When TaSn3Se8 (space group P-3m1) is calculated with vdW-DF-cx, the electronic density of states near the Fermi level (within about 0.4 eV) is 0.225 states/eV per atom.

We ran GGA-PBEsol on InCdBi (space group Pnma) (remark: doubtful) and found that its electronic density of states near the Fermi level (within about 0.4 eV) is 0.428 states/eV per atom.

When GaSb5Te9 (space group P3m1) is calculated with LDA, the electronic density of states near the Fermi level (within about 0.4 eV) is 0.254 states/eV per atom.

We ran GGA-PBEsol on MgZrPd2 (space group Cmmm) and found that its electronic density of states near the Fermi level (within about 0.4 eV) is 0.619 states/eV per atom and its energy per atom referenced to the P4/mmm atomic arrangement is 3.800 meV atom⁻¹.

When ordered Mo2Si0.5Ge0.5 (space group Pmc21) is calculated with HSEsol, the electronic density of states near the Fermi level (within about 0.4 eV) is 0.584 states/eV per atom.

We ran optB88-vdW on TaZr2Ru4Ge2Si2 (space group Immm) and found that its electronic density of states near the Fermi level (within about 0.4 eV) is 0.561 states/eV per atom.

We ran GGA-PBEsol on La9Ni2Sn3 (space group P-3m1) and found that its electronic density of states near the Fermi level (within about 0.4 eV) is 1.002 states/eV per atom.

We ran vdW-DF3-opt2 on Sr7In3O2 (space group Cmmm) and found that its electronic density of states near the Fermi level (within about 0.4 eV) is 0.480 states/eV per atom.

We ran vdW-DF-cx on FeIr7 (space group Fm-3m) and found that its electronic density of states near the Fermi level (within about 0.4 eV) is 0.974 states/eV per atom and its largest single-site spin moment (m_max) is 2.531 μ_B.

When Hf2Zr7C6 (space group P1) is calculated with r²SCAN, the electronic density of states near the Fermi level (within about 0.4 eV) is 0.483 states/eV per atom.

When MgHfRh4Zn2 (space group P4/mmm) (P4/mmm ordering, 100% unlike pairs) is calculated with r²SCAN, the electronic density of states near the Fermi level (within about 0.4 eV) is 0.360 states/eV per atom.

We ran SOGGA on NaCuFeTeSe (space group P3m1) and found that its electronic density of states near the Fermi level (within about 0.4 eV) is 0.731 states/eV per atom, its spin polarisation near the Fermi level is -63.67 % and its largest single-site spin moment (m_max) is 3.150 μ_B.

We ran r2SCAN-L on Pd4ZnO8 (space group R-3m) and found that its electronic density of states near the Fermi level (within about 0.4 eV) is 0.585 states/eV per atom.

When Ni2CoCuIn8 (space group P422) (lattice fixed to that of Ni2AgCuIn8) is calculated with HSE06, the electronic density of states near the Fermi level (within about 0.4 eV) is 0.418 states/eV per atom.

When KLiAgF6 (space group P-31c) is calculated with LDA (remark: doubtful: the average over energy may be far from the value at the Fermi level itself, and can even change the other way), the electronic density of states near the Fermi level (within about 0.4 eV) is 0.606 states/eV per atom.

When Ba3SrFe2Se9 (space group P3m1) is calculated with SOGGA (remark: not the ground state), the electronic density of states near the Fermi level (within about 0.4 eV) is 0.771 states/eV per atom and the largest single-site spin moment (m_max) is 2.946 μ_B.